RPA+ on r²SCAN's orbitals run on diamond-cubic carbon, interstitial Mn (Mnᵢ) diffusion, singly positive finished: migration energy for three-dimensional diffusion = 1.96 eV
r²SCAN with HSE06 band edges run on Na₃BP₂ in #14, Ni_Na, at (0.26, 0.71, 0.18), Wyckoff 4e, for the growth condition that minimizes the defect's E_f finished: formation energy in the +3 charge state with the Fermi level at the valence band maximum = 1.99 eV, formation energy in the +2 charge state with the Fermi level at the valence band maximum = 1.35 eV, formation energy in the +1 charge state with the Fermi level at the valence band maximum = 1.19 eV, formation energy in the 0 charge state with the Fermi level at the valence band maximum = 1.98 eV, formation energy in the -1 charge state with the Fermi level at the valence band maximum = 3.60 eV, formation energy in the -2 charge state with the Fermi level at the valence band maximum = 6.40 eV
DFT-r2SCAN run on SrON in #139, random substitutional alloy finished: enthalpy of mixing = 129.3 meV atom⁻¹, interaction parameter Ω = 0.776 eV per shared site, density ρ = 4.33 g/cm3, excess volume over the linear Vegard interpolation between end members = 2.5 %
DFT-HSE06 run on molybdenum trioxide (MoO₃) in #33, Cuᵢ (remark: further charges may be stable) finished: (+3/+2) defect level above the top of the valence band = 1.27 eV, (+3/+2) defect level below the bottom of the conduction band = 1.81 eV, (+2/+1) defect level above the top of the valence band = 2.24 eV, (+2/+1) defect level below the bottom of the conduction band = 0.84 eV
DFT-HSE06 run on CdAlSbTe in #160, V_Sb (remark: further charges may be stable) finished: (-1/-2) defect level above the top of the valence band = 1.13 eV, (-1/-2) defect level below the bottom of the conduction band = 0.65 eV, (-2/-3) defect level above the top of the valence band = 1.61 eV, (-2/-3) defect level below the bottom of the conduction band = 0.17 eV
PBE0 run on sinoite (disilicon dinitride oxide), B_Si–Hᵢ finished: (+1/0) defect level above the top of the valence band = 0.52 eV
DFT-r2SCAN run on anatase TiO2 in I41/amd, Al on Ti's site next to Mg on Ti's site (remark: the host may rearrange around Al_Ti–Mg_Ti(0)) finished: (0/-3) defect level above the top of the valence band = 0.67 eV
DFT-r2SCAN run on ordered CoGa₀.₅Al₀.₅ in #225, (100) face, terminated by half a layer of GaAl over 2 Co finished: out-of-plane displacement of outer gallium atoms (positive away from the slab centre) = -0.10 Å, out-of-plane displacement of outer aluminum atoms (positive away from the slab centre) = -0.14 Å